{"formula": "a shorted capacitor of polar (Pca21) ZrO2 (001) between W(110) electrodes", "case": "8 cation planes thick, bcc W strained to fit the film, abrupt single-domain model, polarization counted from cubic fluorite, with 1/2 O removed for each outermost cation at its top interface, polarized away from the top interface, planes counted from the interface that the polarization points away from", "xc": "r2SCAN+rVV10", "remark": "not checked against measurements", "layer-projected DOS at the Fermi energy, cation layer 1 [per eV per cation]": 0.18, "layer-projected DOS at the Fermi energy, cation layer 2 [per eV per cation]": 0.0080, "layer-projected DOS at the Fermi energy, cation layer 3 [per eV per cation]": 0.00057, "layer-projected DOS at the Fermi energy, cation layer 4 [per eV per cation]": 6.1e-05, "layer-projected DOS at the Fermi energy, cation layer 5 [per eV per cation]": 4.6e-05, "layer-projected DOS at the Fermi energy, cation layer 6 [per eV per cation]": 0.00051}
{"formula": "monoclinic P21/c Hf₀.₅Zr₀.₅O₂ (001) sandwiched between N-terminated TiN(111) electrodes under short-circuit conditions", "case": "8 cation planes thick, ordered alloy, clamped to the polar phase's lattice, twofold axis a along the polar phase's long axis, rock-salt TiN strained to fit the film, abrupt single-domain model, planes counted from an interface, mean of both sides", "xc": "r2SCAN+rVV10", "remark": "not checked against measurements; an electrode reconstructed", "layer-projected DOS at the Fermi energy, cation layer 1 [per eV per cation]": 0.00495, "layer-projected DOS at the Fermi energy, cation layer 2 [per eV per cation]": 4.75e-05, "layer-projected DOS at the Fermi energy, cation layer 3 [per eV per cation]": 2.8e-06, "layer-projected DOS at the Fermi energy, cation layer 4 [per eV per cation]": 2e-07}